With r²SCAN, we obtain for NiTaH (Cmc2_1, orthorhombic) an E_form of -0.2 eV atom⁻¹.

With r²SCAN, we obtain for ZnSbAs (Pna21) an E_form of -0.1 eV atom⁻¹.

Calculations on RhBe3Zn2 (R3m) (no spin) with r²SCAN yield an E_form of -0.3 eV atom⁻¹.

With r²SCAN, we obtain for Al2GeC2 (P-3m1, trigonal) an E_form of 0.5 eV atom⁻¹.

With r²SCAN+rVV10, we obtain for WAl2O6 (P312, trigonal) an E_form of -2.8 eV atom⁻¹.

Calculations on Al2BP3O12 (I-4, tetragonal) with r²SCAN yield an E_form of -2.7 eV atom⁻¹.

With r²SCAN+rVV10, we obtain for Li2SiP2 (Cc) an E_form of -0.6 eV atom⁻¹.

Calculations on GaZn2AgSe4 (I-42m, tetragonal) with r²SCAN yield an E_form of -0.7 eV atom⁻¹.

Calculations on Rb2LiH6B (P-4m2, tetragonal) with r²SCAN yield an E_form of -0.3 eV atom⁻¹.

With r²SCAN+rVV10, we obtain for Sb2O2ICl (Cm) an E_form of -1.1 eV atom⁻¹.

Calculations on Sn(NH2)2F2 (C2/m) with r²SCAN+rVV10 yield an E_form of -1.1 eV atom⁻¹.

Calculations on AlLiS2 (I-42d, tetragonal) with HSE yield an E_form of -1.4 eV atom⁻¹.

Calculations on Pt2KSe3 (R-3m, rhombohedral) with r²SCAN yield an E_form of -0.8 eV atom⁻¹.

Calculations on 2H-TaTe2 with r²SCAN+rVV10 yield an E_form of -0.4 eV atom⁻¹.

With r²SCAN, we obtain for ZnMgK4O4 (Pban, orthorhombic) an E_form of -1.7 eV atom⁻¹.

Calculations on CuAgCs2O2 (C2/m, monoclinic) with r²SCAN+rVV10 yield an E_form of -1.0 eV atom⁻¹.

Calculations on ZrHfGe (I4/mmm, tetragonal) with r²SCAN yield an E_form of -0.7 eV atom⁻¹.

With r²SCAN+rVV10, we obtain for Tl2SeO3 (P63) an E_form of -0.9 eV atom⁻¹.

Calculations on mitrofanovite Pt3Te4 (R-3m, rhombohedral) with r²SCAN+rVV10 yield an E_form of -0.4 eV atom⁻¹.

With GGA-PBE, we obtain for Ta2C (Pnnm, orthorhombic) an E_form of -0.6 eV atom⁻¹. Experimentally, Ta2C (P-3m1) has a formation enthalpy of -47.2 kcal/mol (298 K).

Calculations on ZrLi2TeO6 (R3, rhombohedral) with r²SCAN yield an E_form of -2.3 eV atom⁻¹.

With r²SCAN, we obtain for Be2Th3Si3F (P-62m, hexagonal) an E_form of -1.1 eV atom⁻¹.

Calculations on ZnBeRh2 (P4/mmm, tetragonal) with r²SCAN yield an E_form of -0.5 eV atom⁻¹.

With r²SCAN+rVV10, we obtain for CaGeAsBr3 (P3m1, trigonal) an E_form of -1.3 eV atom⁻¹.

With r²SCAN+rVV10, we obtain for Hg3Te2I2 (C2, monoclinic) (no spin) an E_form of -0.3 eV atom⁻¹.

With r²SCAN+rVV10, we obtain for Cs2PtC2 (P-3m1) an E_form of -0.2 eV atom⁻¹.

Calculations on PdLi3HF2 (R3m, rhombohedral) with r²SCAN yield an E_form of -1.9 eV atom⁻¹.

With LDA, we obtain for ZnLi3 (P-3m1, trigonal) an E_form of 0.0 eV atom⁻¹.

Calculations on Au2Lu (I4/mmm, tetragonal) with r²SCAN yield an E_form of -0.9 eV atom⁻¹.

Calculations on Bi5AuNa4 (P4/mmm, tetragonal) with r²SCAN+rVV10 yield an E_form of -0.2 eV atom⁻¹.

With r²SCAN, we obtain for BeCuLi4Si2 (P-6m2, hexagonal) an E_form of -0.2 eV atom⁻¹.

With r²SCAN+rVV10, we obtain for BiBa2SbI2 (P-4m2, tetragonal) an E_form of -1.5 eV atom⁻¹.